Simulation summary

According to RPBE//rev-vdW-DF2, the reaction TaH3Cp2* + H* → TaH2Cp2* + H2* on Si-terminated TaSi2(10-12) has an E_a relative to separately adsorbed reactants of 0.96 eV.
At the r2SCAN+rVV10 level, a surface Al atom (bonded to 7 Al, and to Si of the adsorbate; 0.3 Å above the adsorbate-free surface's top heavy atom) beside the adsorbed product of the step SiMe3(NMe2) → SiMe3* + NMe2* on Al(111) (clean surface) (surface coverage 0.91 nm⁻²) (remark: the product may have lower forms) shows a smallest bonded Al–Al distance of 2.83 angstrom, a longest Al–Al bond length of 3.02 angstrom and an Al–Si bond length to the adsorbate of 2.55 angstrom.
According to ωB97M-V//ωB97X-D3(BJ), gaseous Mo(NtBu)Me2 (name: (tert-butylimido)dimethylmolybdenum) has a 2S+1 (ground state) of 3.
According to r2SCAN+rVV10//rev-vdW-DF2, Co(CH3C(O)CHC(CH2)O)(acac) adsorbed on Co/Si-terminated CoSi(100) (acac: acetylacetonate) (remark: the same calculation in rev-vdW-DF2 missed its lab check; the energy of spin polarization is rev-vdW-DF2's; the slab's lower magnetic state isn't used) has a formation energy relative to Co(s), CH₄(g), H₂O(g) and H₂(g) of 10.03 eV.
At the a collision-limit estimate on ωB97M(2)//PBE0-D3(BJ) level, the gas-phase reaction Ru(chd)(CO)3 → Ru(chd)(CO)2 + CO (chd: 1,3-cyclohexadiene) (remark: not checked against measurements) shows a log10 of the upper limit to the high-pressure-limit rate constant (s⁻¹) at 200 °C of -0.6, a log10 of the upper limit to the high-pressure-limit rate constant (s⁻¹) at 300 °C of 2.7 and a log10 of the upper limit to the high-pressure-limit rate constant (s⁻¹) at 400 °C of 5.0.
According to r2SCAN+rVV10, (cyclopentadienyl)tris(dimethylamido)hafnium adsorbed on a full inhibitor layer of pivalic acid (bound by tBuCOOH + NH2* → C5H9O2* + NH3; 3.4 per nm²), less one molecule per cell, on non-crystalline Si₃N₄ with 4.3 surface NH₂ and 4.3 surface NH per square nanometer (A = 1.16 nm² per cell) (remark: not checked against measurements; one patch of a glass that a learned potential made; the slab has a lower form) has an E_ads of the molecule (negative = bound) of -0.82 eV.
According to ωB97M-V/SMD//B3LYP-D4, the Si(OSiH₃)(OH)₂-OSiH₃ + HF₂⁻ + NH₄⁺ reaction (aqueous, Si-O cleavage, SiO₂ cluster model) (microsolvated by 3 additional H2O, c(preassociated etchant) = 1 mol/L, associative path) (remark: this method missed its lab check) has a ΔE_el(separated reactants → reactant complex) of -48.6 kJ/mol, an electronic energy change from the separated reactants to the first transition state (forming the Si-F bond) of -22.7 kJ/mol, an electronic energy of INT1 (adduct) relative to the isolated reactants of -42.6 kJ/mol, an E_el(TS2, H transfer) − E_el(separated reactants) of -35.3 kJ/mol, an electronic energy change on forming the second intermediate (an adduct) from the isolated reactants of -42.9 kJ/mol and a TS3 electronic energy (Si-O bond breaks, vs. free reactants) of -40.1 kJ/mol.
At the TASK on r2SCAN+rVV10 geometries level, 2H-MoSe₂:Ta (P63/mmc, [Ta] = 5.0×10²⁰ cm⁻³, 3.12% of Mo sites) (layered bulk, periodic dopants (q = 0), undoped r2SCAN+rVV10 cell, w/o SOC) (remark: the same calculation in HSE06 missed its lab check; the sampled k-points may miss some valleys) shows a m*_opt (holes) of 0.983 m_e and a Drude plasma frequency of 0.841 eV.
According to ωB97M-V/SMD//B3LYP-D4, the third transition state in the aqueous cleavage of the Si-Si bond of Si(OH)3-SiH3 (a cluster model of silicon) by OH⁻ (no further explicit waters, etchant at 1 mol/L, associative path; at this point: H transfer) has an IAO partial charge of the central Si of 1.91 e and an intrinsic atomic orbital (IAO) charge of the departing silicon of -0.03 e.
At the rev-vdW-DF2//r2SCAN+rVV10 level, acetic acid adsorbed on 4H-SiC(0001), with one OH on each top Si atom (molecular adsorbate, areal density 1.02 nm⁻²) (remark: not checked against measurements; an idealized termination) shows an adsorption energy, defined as E(adsorbate/surface) − E(surface) − E(free adsorbate) of -0.58 eV.
According to RPBE on rescaled r2SCAN geometries, the O–vacancy complex in Pd (space group Fm-3m) (O adjacent to 3 Pd) (remark: not checked against measurements; run without spin, though r2SCAN would give the crystal moments) has a vacancy trapping energy of interstitial oxygen neglecting zero-point energy (positive when trapping is favorable) of 0.76 eV and an O–vacancy binding energy (relative to interstitial O, positive for attraction, with r2SCAN ZPE correction) of 0.78 eV.
At the ωB97M-V/SMD//B3LYP-D4 with no outer waters level, the reaction [Sn(OH)₄(H₂O)₂] + C₆H₈O₇ ⇌ [Sn(C₆H₆O₇)(OH)₂(H₂O)₂] + 2 H₂O in aqueous solution (ligand, in any protonation state: citrate) (remark: not checked against measurements, and ωB97M-V/SMD's mean absolute error on binding constants is 8.1 log units) shows a log10(K_eq) at T = 25 °C of 7.6 and a standard reaction Gibbs energy at 25 °C of -43.7 kJ/mol.
According to HSE06 on r2SCAN+rVV10 geometries, Ti-doped m-HfO₂ (P21/c), 12.5 cat% Ti (in-plane lattice fixed to the polar phase's (111) plane at 0% biaxial strain, most stable orientation of this phase, one Hf₂₈Ti₄O₆₄ special quasirandom structure) (remark: not checked against measurements; the monoclinic phase is strongly distorted) has a calculated bandgap (counting any defect levels) of 4.80 eV.
At the LAK on r2SCAN geometries level, an O atom (bonded to 2 In and 2 Ga; to 2 In and 1 Ga without the defect; 2.93 Å from the defect) at an O vacancy holding one H (charge -1; as H on metal; the missing O was bonded to 1 In, 1 Ga and 1 Zn; nearest metals In at 1.5 Å, Ga at 1.6 Å, Ga at 2.6 Å, Ga at 3.5 Å and Ga at 3.6 Å) in InGaZnO₄ in the amorphous phase (remark: such values missed their lab check; a learned potential made the glass; the structure isn't a minimum in HSE06; metals trap two of the electrons, and in HSE06 such forms are almost never as stable as charge +1) shows an oxygen-17 quadrupolar coupling C_Q of 3.00 MHz.
According to r2SCAN+rVV10, one Ir atom on free-standing monolayer 1H-WS2 with one W vacancy (where it lands) (remark: this method missed its lab check) has an out-of-plane distance from the center plane of the sheet of 0.25 angstrom.
At the RPBE//rev-vdW-DF2 level, SiIN(C(CH₃)(NCH₃))(CH₃)* → Me-amd* + SiI* on the Si-terminated NiSi₂(111) surface (Me-amd: N,N'-dimethylacetamidinate) (remark: a lower path, on which other bonds change too, may exist) shows an intrinsic activation energy of the surface step, from the adsorbed reactant of 0.86 eV.
At the r2SCAN with HSE06 band edges + a polaron self-interaction correction level, a substitutional Ca impurity at the Zr site in ZrO₂ (space group Pca2₁) (remark: a charge may not be stable) shows a ZPL energy for electron capture by the -1 charge state of 4.48 eV, a d_FC (electron capture, initial charge state -1) of 1.11 eV, an average phonon energy for electron capture in charge state -1 of 55 meV, a lower limit of the Huang-Rhys parameter for electron capture at q = -1 of 20.1, a configuration-coordinate crossing-point barrier for electron capture by the -1 charge state of 2.55 eV and a PL FWHM (300 K, electron capture, initial charge -1) of 0.66 eV.
At the r2SCAN level, a pair made of a single vacancy and substitutional Mn in fcc Cu (lowest-energy structure on the migration pathway) shows a m_loc (solute) of 4.0 Bohr magnetons and a defect-induced change in total magnetic moment of 4.5 Bohr magnetons.
At the PBEsol ΔSCF on r2SCAN+rVV10 geometries level, a Mo atom (in MoO2; bonded to 2 O, and to 3 Co of the surface) of the adsorbed product of the step MoO2Cl* → MoO2* + Cl* (earlier: MoO2Cl2 dissociates at its bond to Cl) on Co(0001) (clean surface) (surface coverage 1.19 nm⁻²) (remark: not checked against measurements; the product may have lower forms; less sure for a transition metal in a compound) shows a ΔBE(Mo 3d5/2) vs. Mo bonded to 2 O and 2 Cl in MoO₂Cl₂(g) after adding Φ of the adsorbate-free surface of -5.58 eV.
According to HSE06 on r2SCAN geometries, an In atom (bonded to 5 O; 3.26 Å from the defect) at interstitial H (charge -1; as H on metal; nearest metals Zn at 1.7 Å, Zn at 1.7 Å, Zn at 2.5 Å, Zn at 2.7 Å and Zn at 2.8 Å) in amorphous In-Zn oxide (In:Zn = 1:3) (remark: such values missed their lab check, which had only other elements; a learned potential made the glass; usually not the lowest form at this charge) has a QCC C_Q for In-115 of -278 MHz.
At the DD-PBE0 level, interstitial H in a non-crystalline In-Ga-Zn mixed oxide (In:Ga:Zn = 2:1:1 by moles of metal) (simulation cell of 171 atoms, sample ID 1) (remark: a learned potential made the glass; the activation energy is too high, to judge by measurements) shows a percolation barrier for migration, referenced to the deepest site, charge +1 of 1.22 eV.
According to r2SCAN on r2SCAN+rVV10 geometries, a surface C atom (bonded to 3 H, and to C of the adsorbate; 1.2 Å below the adsorbate-free surface's top heavy atom) beside reacted tBuCOOH (turned into C6H13O2 (with CH3 from the slab, on Si)) on (101)-oriented α-cristobalite SiO₂ with surface concentrations of 2.4 × 10¹⁴ OSi(CH3)3/cm² and 2.4 × 10¹⁴ OH/cm² (surface coverage 0.61 nm⁻²) (remark: one of several forms of this termination; other products may be lower) has a ground-state q_Bader(C) of 0.01 e and a Bader charge on core-ionised C, counting the hole's positive charge of -1.12 e.
At the transition-state theory on rev-vdW-DF2//r2SCAN+rVV10 (no better than guessing on published processes) level, the initial uptake of bis(diethylamino)silane after the inhibitor (dimethylamino)trimethylsilane (100 Pa; a full layer wherever it stays) on bare W(110) against amorphous Si₃N₄ having 4.3 NH₂ and 4.3 NH sites per nm² (at 10 Pa precursor) (remark: this method missed its lab check on sticking probabilities; first steps on ideal surfaces, not a film's selectivity; one patch of a glass that a learned potential made; the slab has a lower form; this approach missed its lab check on selectivity; uptake on W(110) is rough) shows a lg of the substrate-to-substrate uptake rate ratio, W(110) divided by Si₃N₄, T = 150 °C of 4.1, a lg of the substrate-to-substrate uptake rate ratio, W(110) divided by Si₃N₄, T = 250 °C of 3.3 and a lg of the substrate-to-substrate uptake rate ratio, W(110) divided by Si₃N₄, T = 350 °C of 2.9.
At the r2SCAN + Landauer transport level, the fcc Rh(111) / 12.4 N atoms per nm² / fcc Rh(111) junction (listed from the bottom up, close-packed rows parallel, the two leads twinned) (remark: this method missed its lab check on sharp joins of pure metals; an idealized interface; it has moments that may be an artifact) shows a Sharvin-corrected specific resistance of 0.827 fΩ m², an average electron reflection coefficient of 64.3 % and an areal Landauer conductance of 0.7766 ×10¹⁵ S/m².